Simulation summary

Formula  Symmetry  Method  Hole effective mass mh* at 16° to the [110] axis [m₀]
Ag1 Cu2 F8 Si1  No. 2  r²SCAN  44